Simulation summary

## trigonal RbAu3S2 (space group #164)
r²SCAN+rVV10 results
computed min. direct gap: 2.20 eV

## MgTiN2 (space group R-3m)
r²SCAN+rVV10 results
computed min. direct gap: 1.72 eV

## orthorhombic Cs2PtCr2S4 (space group #67)
PBE results
computed min. direct gap: 0.68 eV

## tetragonal GaAlF4 (space group #127)
HSE06 results
computed min. direct gap: 4.88 eV

## LiCrVCl6 (space group Pnn2)
PBE results
computed min. direct gap: 0.27 eV

## NaTeO2Cl (space group P21/m)
HSE06 results
computed min. direct gap: 4.81 eV
computed energy gap including spin-orbit interaction: 4.38 eV
D_calc: 3.89 g cm⁻³
energy relative to competing phases: 27 meV per atom

## triclinic C3H2N2Cl12 (space group #1)
r²SCAN+D4 results
computed min. direct gap: 3.32 eV

## trigonal RbCrMo2O8 (space group #164)
r2SCAN results
computed min. direct gap: 2.56 eV

## orthorhombic TiIF3 (space group #63)
HSE06 results
computed min. direct gap: 0.90 eV

## triclinic V2F9 (space group #1)
r²SCAN+U results
computed min. direct gap: 0.11 eV

## rhombohedral MgCd2WO6 (space group #146)
HSEsol results
computed min. direct gap: 3.82 eV
D_calc: 7.37 g cm⁻³
energy relative to competing phases: 43 meV per atom

## tetragonal KLi2BAs2 (space group #139)
HSE06 results
computed min. direct gap: 2.02 eV

## rhombohedral CsZn3ScSe5 (space group #160)
HSE06 results
computed min. direct gap: 2.57 eV

## tetragonal CsMnO4 (space group #141)
HSE06 results
computed min. direct gap: 3.41 eV

## wurtzite-derived CdGeN2
HSE06 results
computed min. direct gap: 2.24 eV

## tetragonal Pt2SiS4 (space group #129)
HSE06 results
computed min. direct gap: 2.48 eV

## monoclinic KVTe2 (space group #11)
PBE results
computed min. direct gap: 0.39 eV

## tetragonal Tl2AgCuTe2 (space group #129)
HSE06 results
computed min. direct gap: 1.22 eV

## monoclinic Rb2CeO3 (space group #12)
HSE06 results
computed min. direct gap: 4.08 eV

## Ac2Te2ClF (space group P4/nmm)
HSE06 results
computed min. direct gap: 1.65 eV

## NaSe (space group P63/mmc)
HSE06 results
computed min. direct gap: 1.48 eV
D_calc: 3.30 g cm⁻³
energy relative to competing phases: -19 meV per atom
lab value: density 3.35 g/cm³ (Li2O2 type)

## SnF4 (space group I41/a)
r²SCAN+rVV10 results
computed min. direct gap: 4.45 eV

## tetragonal Cs2MgI4 (space group #139)
HSEsol results
computed min. direct gap: 3.91 eV
computed energy gap including spin-orbit interaction: 3.41 eV
D_calc: 4.23 g cm⁻³
energy relative to competing phases: 12 meV per atom

## tetragonal CaPbTe2 (space group #123)
HSE06 results
computed min. direct gap: 1.39 eV

## Cs2BrCl (space group R-3m)
HSE06 results
computed min. direct gap: 5.76 eV

## monoclinic Be2Ga2Te4Se (space group #5)
HSE06 results
computed min. direct gap: 2.25 eV

## Tm3AlS6 (space group R-3)
HSE06 results
remark: 4f levels left out
computed min. direct gap: 3.62 eV

## Cs7Th6Br6Cl25 (space group R-3)
r²SCAN+rVV10 results
computed min. direct gap: 3.30 eV

## Cu2BeO3 (space group I-4m2)
r2SCAN results
computed min. direct gap: 0.70 eV

## monoclinic La3Bi5O8Te4 (space group #8)
HSE06 results
computed min. direct gap: 1.66 eV

## GaAlGe2Te2 (space group R3m)
r2SCAN results
computed min. direct gap: 0.77 eV

## monoclinic RbCuZnS2 (space group #8), without spin polarization
r2SCAN results
computed min. direct gap: 0.45 eV